Simulation summary

crystal  symmetry  case  functional  remark  result
RhNiZn$_{2}$  P4/mmm, tetragonal  -  r²SCAN+rVV10  -  density of states within about 0.4 eV of the Fermi energy 0.389 states/eV per atom
SrCoGa$_{5}$  P4/mmm, tetragonal  Ge$_{\mathrm{Ga}}$ (12-fold site), 1/20 substitution  vdW-DF3-opt1  -  density of states within about 0.4 eV of the Fermi energy 0.412 states/eV per atom
Rh3Pt5  I4/mmm  -  r²SCAN+SOC  -  density of states within about 0.4 eV of the Fermi energy 1.457 states/eV per atom
TiCu$_{2}$Ge  P4/mmm, tetragonal  O$_{\mathrm{i}}$[0], periodic cell with 32 atoms  r2SCAN  -  density of states within about 0.4 eV of the Fermi energy 0.435 states/eV per atom
CoSi$_{4}$  P3$_{1}$21, trigonal  Sn$_{\mathrm{Si}}$ (site 2 of 3), 1/24 substitution  HSE06  -  density of states within about 0.4 eV of the Fermi energy 0.167 states/eV per atom
Sc5Si6  P2/m  Hf substituting for Sc (site 2 of 3), 1 in 20  PBEsol  -  density of states within about 0.4 eV of the Fermi energy 0.435 states/eV per atom
Pt$_{4}$Pd$_{3}$Sb  C2/m, monoclinic  Pb$_{\mathrm{Sb}}$, 1/4 substitution  r²SCAN+rVV10+SOC  doubtful: the k-mesh, or the interpolation on it, may be too coarse  density of states within about 0.4 eV of the Fermi energy 0.908 states/eV per atom
Y6AuSe5  C2/m  -  SCAN+rVV10  -  density of states within about 0.4 eV of the Fermi energy 0.344 states/eV per atom
LaPd$_{5}$P  P4/mmm, tetragonal  Se$_{\mathrm{P}}$, 1/4 substitution  HSE06  -  density of states within about 0.4 eV of the Fermi energy 0.306 states/eV per atom
ZrReS4  -  Bi substituting for Re in a sheet, 1 in 6  PBEsol  -  density of states within about 0.4 eV of the Fermi energy 0.347 states/eV per atom
1T-NbS$_{2}$  -  Se$_{\mathrm{S}}$, x_Se = 5.56%  GFN1-xTB (tight binding)  doubtful: it relaxed to a cell whose proportions differ from the given one's by over 8%  density of states within about 0.4 eV of the Fermi energy 0.897 states/eV per atom
Mg$_{12}$RhIn$_{3}$  P4/mmm, tetragonal  H$_{\mathrm{i}}$[0], periodic cell with 32 atoms  HSE12s  -  density of states within about 0.4 eV of the Fermi energy 0.362 states/eV per atom
MgScPd6  P4/mmm  neutral Mg vacancy, 32-atom cell  r2SCAN  -  density of states within about 0.4 eV of the Fermi energy 0.811 states/eV per atom
TiAl$_{2}$  I4/mmm, tetragonal  V$_{\mathrm{Ti}}$[0], periodic cell with 27 atoms  mBEEF  -  density of states within about 0.4 eV of the Fermi energy 0.605 states/eV per atom
YSc$_{3}$Zn$_{8}$  P3m1, trigonal  Zn$_{\mathrm{Sc}}$[0] (next to 3 Sc, 1 Y and 12 Zn), periodic cell with 36 atoms  LDA  -  density of states within about 0.4 eV of the Fermi energy 0.738 states/eV per atom
W3B  Cmcm  neutral H interstitial, 24-atom cell  LDA  -  density of states within about 0.4 eV of the Fermi energy 0.503 states/eV per atom
La$_{2}$ScRh$_{4}$Si$_{3}$  C222, orthorhombic  -  HSE03  -  density of states within about 0.4 eV of the Fermi energy 0.464 states/eV per atom
BaAlAsPO$_{8}$  P3m1, trigonal  -  PBEsol  -  density of states within about 0.4 eV of the Fermi energy 0.531 states/eV per atom; modulus of rigidity (Hill average) 36.07 GPa; Hill Young's modulus E$_{H}$ 93.38 GPa; maximum zone-centre vibrational frequency of the computational cell 1006 cm^-1; polycrystalline Poisson's ratio ν (Hill average) 0.294; longitudinal acoustic velocity (polycrystalline average) 5.626 km/s
Ir$_{8}$SiO$_{15}$  P1, triclinic  dopants far apart  SG4  -  density of states within about 0.4 eV of the Fermi energy 0.577 states/eV per atom
Y6As2SbBi3  P-1  -  LDA  -  density of states within about 0.4 eV of the Fermi energy 0.188 states/eV per atom
PdAu$_{12}$Ag$_{3}$  P4/mmm, tetragonal  V$_{\mathrm{Ag}}$[0] (site 1 of 2), periodic cell with 32 atoms  r2SCAN  -  density of states within about 0.4 eV of the Fermi energy 0.304 states/eV per atom
Pt7Ag5  Cm  Ga substituting for Pt (site 5 of 7), 1 in 21  r2SCAN  -  density of states within about 0.4 eV of the Fermi energy 0.726 states/eV per atom
TaNbC2  R3m  neutral Nb vacancy, 28-atom cell  PBEsol  -  density of states within about 0.4 eV of the Fermi energy 0.268 states/eV per atom
CaRu$_{6}$P$_{4}$  P-6m2, hexagonal  -  optB88-vdW  -  density of states within about 0.4 eV of the Fermi energy 0.587 states/eV per atom